First-principles data

Zn substituting for Cu in MnCo2CuN (P2/m) (1 in 6) was studied in DFT-PBEsol, where its electronic density of states near the Fermi level (within about 0.4 eV) equals 0.924 states/eV per atom, its spin polarisation of the electronic states near the Fermi level equals -20.88 %, its net spin magnetization integrated over the cell equals 23.89 μB and its maximum site-projected spin moment equals 2.264 μB.

A neutral Co vacancy in V6RhCo (Pm-3) (32-atom cell) was studied in DFT-PBEsol, where its electronic density of states near the Fermi level (within about 0.4 eV) equals 1.085 states/eV per atom.

Within DFT-r2SCAN, Ga4ZnCu3Ca2 (P-4m2) is found to have an electronic density of states near the Fermi level (within about 0.4 eV) of 0.379 states/eV per atom.

The Na_Nb defect (8-fold site) in Nb5Si3 (P6_3/mcm) (substitution level 1/20) was studied in HSE12s, where its electronic density of states near the Fermi level (within about 0.4 eV) equals 0.506 states/eV per atom.

Within DFT-r2SCAN, the neutral V_Fe defect (site 3 of 4) in Fe8Sc3Mg (R3m) (36-atom supercell) is found to have an electronic density of states near the Fermi level (within about 0.4 eV) of 0.777 states/eV per atom, a spin polarisation of the electronic states near the Fermi level of -37.05 %, a net spin magnetization integrated over the cell of 42.66 μB and a maximum site-projected spin moment of 2.352 μB.

Within HISS, the neutral V_Sc defect (next to 1 Ga and 5 Te) in GaSc5Te4 (I4/m) (30-atom supercell) is found to have an electronic density of states near the Fermi level (within about 0.4 eV) of 0.273 states/eV per atom.

Within DFT (LDA), Mg2SrBaSi2 (P4mm) is found to have an electronic density of states near the Fermi level (within about 0.4 eV) of 0.172 states/eV per atom.

Ga4Y16InMg11 (I4/mmm) was studied in DFT-r2SCAN, where its electronic density of states near the Fermi level (within about 0.4 eV) equals 0.777 states/eV per atom.

Within HSEsol, the Cd_Mg defect in Pd5YMg2 (I4/mmm) (substitution level 1/8) is found to have an electronic density of states near the Fermi level (within about 0.4 eV) of 0.267 states/eV per atom.

The neutral V_Se defect (site 2 of 3) in Y4LaSe5 (R-3m) (30-atom supercell) was studied in DFT-r2SCAN, where its electronic density of states near the Fermi level (within about 0.4 eV) equals 0.521 states/eV per atom.

Within TM, the Mg_In defect (site 4 of 5) in In5BN3P3 (P3m1) (doped with 20% magnesium) is found to have an electronic density of states near the Fermi level (within about 0.4 eV) of 0.284 states/eV per atom.

A neutral Pd vacancy (8-fold site) in PtPd3In4 (R-3m) (32-atom cell) was studied in DFT-r2SCAN, where its electronic density of states near the Fermi level (within about 0.4 eV) equals 0.355 states/eV per atom.

The neutral O_i defect in Ir4ScY3 (P4/mmm) (32-atom supercell) was studied in BEEF-vdW, where its electronic density of states near the Fermi level (within about 0.4 eV) equals 0.406 states/eV per atom.

Within HSE12s, Hf substituting for Cu in La2CuO4 (Cmce) (1 in 4) is found to have an electronic density of states near the Fermi level (within about 0.4 eV) of 0.089 states/eV per atom.

Within DFT-PBEsol, Hf5Si3 (P6_3/mcm) is found to have an electronic density of states near the Fermi level (within about 0.4 eV) of 0.483 states/eV per atom.

Within HISS, Y3Lu3Ru4Ni2 (I4/mmm) is found to have an electronic density of states near the Fermi level (within about 0.4 eV) of 0.358 states/eV per atom and an energy relative to the composition-weighted average of Y3Ru2Ni and Lu3Ru2Ni in their P4/mmm forms of 3.952 meV atom⁻¹.

Within DFT-PBEsol, the neutral W_Mo defect in MoW2Nb2C5 (P3m1) (40-atom supercell) is found to have an electronic density of states near the Fermi level (within about 0.4 eV) of 0.420 states/eV per atom.

corundum-type Ti2O3 was studied in DFT-r2SCAN (remark: doubtful: the average over energy may be far from the value at the Fermi level itself, and can even change the other way), where its electronic density of states near the Fermi level (within about 0.4 eV) equals 0.534 states/eV per atom.

The Mn_Ni defect in Heusler Ni2LiGe (substitution level 1/16) was studied in DFT-PBEsol, where its electronic density of states near the Fermi level (within about 0.4 eV) equals 0.602 states/eV per atom, its spin polarisation of the electronic states near the Fermi level equals -6.75 %, its net spin magnetization integrated over the cell equals 3.91 μB and its maximum site-projected spin moment equals 2.833 μB.

Within WC, the Bi_Sb defect (site 3 of 4) in Ni3La4Sb8 (P-4m2) (doped with 12.5% bismuth) is found to have an electronic density of states near the Fermi level (within about 0.4 eV) of 0.585 states/eV per atom.

Within v2-sregTM, Ti5HfC3N3 (P4mm) is found to have an electronic density of states near the Fermi level (within about 0.4 eV) of 0.322 states/eV per atom.

V4C3 (Cmmm) was studied in DFT-HSE06, where its electronic density of states near the Fermi level (within about 0.4 eV) equals 0.427 states/eV per atom.

Within rVV10, Mo2Si5C7 (R3m) is found to have an electronic density of states near the Fermi level (within about 0.4 eV) of 0.267 states/eV per atom.

Zr15C10N2O3 (Cm) (near configuration) was studied in MS-PBEl, where its electronic density of states near the Fermi level (within about 0.4 eV) equals 0.284 states/eV per atom.

A neutral Ag interstitial in SrAg6Zn6 (C2/m) (26-atom cell) was studied in r²SCAN+SOC, where its electronic density of states near the Fermi level (within about 0.4 eV) equals 0.294 states/eV per atom.

Within OFR2, Au substituting for Pt (site 2 of 4) in Hf2Pt9Zn (P4/mmm) (1 in 18) is found to have an electronic density of states near the Fermi level (within about 0.4 eV) of 0.445 states/eV per atom.

Al3MnBa (Pm-3m) was studied in optB88-vdW, where its electronic density of states near the Fermi level (within about 0.4 eV) equals 0.413 states/eV per atom.

The Ga_Zn defect in Zn2Au2LaBa (P-3m1) (doped with 25% gallium) was studied in DFT-r2SCAN, where its electronic density of states near the Fermi level (within about 0.4 eV) equals 0.700 states/eV per atom.

Within DFT-r2SCAN, the N_C defect (site 3 of 4) in V2Ta5C7 (R-3m) (doped with 14.3% nitrogen) is found to have an electronic density of states near the Fermi level (within about 0.4 eV) of 0.415 states/eV per atom.

Within r²SCAN+SOC, the neutral V_Pt defect (14-fold site) in AgPt3Sc4 (R-3m) (32-atom supercell) is found to have an electronic density of states near the Fermi level (within about 0.4 eV) of 0.603 states/eV per atom.

Within DFT-r2SCAN, the Y_Zr defect in TiZrTe4 (P2/m) (substitution level 1/4) is found to have an electronic density of states near the Fermi level (within about 0.4 eV) of 0.287 states/eV per atom.

Within DFT-PBEsol, Co substituting for Mn in BaMnRhP2 (I-4m2) (1 in 5) is found to have an electronic density of states near the Fermi level (within about 0.4 eV) of 0.509 states/eV per atom.